DFT results

## an O vacancy with added 2 H near the interface of amorphous ZrO2 on amorphous Al2O3, 0.1 Å into the amorphous Al2O3 from interface 1
HISS results
remark: one site in one model; includes a wider rearrangement of the stack; a lower structure may be missing; the passivant doesn't stay bonded at the defect; not checked against measurements
binding energy (positive if bound) relative to 2 free H atoms (Fermi level at the VBM of amorphous ZrO2): 12.05 eV
binding energy (positive if bound) relative to 2 free H atoms (Fermi level at mid-gap of amorphous ZrO2): 6.19 eV

## C substituting for Si at the (131) twin boundary in C54 TiSi2, substituting on the most compressed Si site, one solute atom per 0.73 nm², with a the shortest axis and c the longest
r²SCAN results
remark: not checked against measurements; the solute relaxes over 1 Å off that site
segregation energy from its most stable form, off the lattice sites beside an empty Si site, in bulk TiSi2 (negative if bound): -1.32 eV

## adlayer of atomic Zr on Al-terminated D023-ZrAl$_{3}$(110), in-plane cell area 1.47 nm²
rev-vdW-DF2 results
remark: not checked against measurements
mean formation energy per adsorbate (0.7 per nm², against Zr(s)): 0.55 eV
mean formation energy per adsorbate (9.5 per nm², against Zr(s)): 0.12 eV
mean formation energy per adsorbate (10.9 per nm², against Zr(s)): 0.11 eV
mean formation energy per adsorbate (13.6 per nm², against Zr(s)): 0.12 eV
mean formation energy per adsorbate (16.3 per nm², against Zr(s)): 0.19 eV

## corundum (Al$_{2}$O$_{3}$), iridium on the aluminum site, charge +2, spin 1, about C1 symmetry, nucleus: Ir with 6 O at 1.87 to 1.98 Å, part of the defect and with the most spin
HSE06 results
remark: transition-metal guests' couplings missed their lab check; much of the isotropic part may be the PAW potential's error; the PAW potential made test molecules' isotropic parts too large; the orbital term is left out, and may be large; the isotropic part lacks core polarization; in a test radical the isotropic part was over 25% off the all-electron value
isotropic ¹⁹³Ir hyperfine coupling a: -77.3 MHz

## orthorhombic Sb$_{2}$Se$_{3}$, tungsten interstitial
HSE06 results
remark: a lower state may be missing; spin-orbit coupling matters here, and is left out; less sure for a partly filled d or f shell; a charge may not be stable; an unsure finite-size correction; this method missed its lab check
transition level above valence band (+6/+5): 0.12 eV
transition level below conduction band (+6/+5): 1.32 eV

## solid Re(C5H4NO)(CO)4 (C5H4NO has SMILES [O-]C=C1C=CC=N1), molecular crystal, sp. gr. P21/c, Z(primitive) = 4
rev-vdW-DF2 results
remark: this method missed its lab check on differences between like compounds; a free molecule wasn't fully relaxed; this functional's sublimation energies depend on the pseudopotentials
static sublimation energy (no vibrations): 89.6 kJ/mol
sublimation enthalpy at 298 K: 84.6 kJ/mol
energy to separate the crystal into unrelaxed molecules: 91.6 kJ/mol
energy change of a free molecule on relaxing from its shape in the crystal: -2.0 kJ/mol

## O on N's site with added H near the interface of Si3N4 on the polar faces of GaN, 1.4 Å deep in GaN, interface 1, Ga-face (0001) GaN/Si$_{3}$N$_{4}$
HSE06 results
remark: one site in one model; includes a wider rearrangement of the stack; not checked against measurements
binding energy (positive if bound) relative to a free H atom (charge +1 before and after): -0.13 eV

## pristine W(110), C atom (bonded to 2 H and 2 C; C-C 1.52 Å) of intact adsorbed BuNH2, surface concentration Γ = 0.88 nm⁻²
r2SCAN on r2SCAN+rVV10 geometries results
Bader charge of C (ground state): 0.02 e
Bader charge of C (with the core hole, counting its charge): -1.08 e
adsorbate's gain of Bader electrons with the core hole (which overstates the charge transfer): 0.33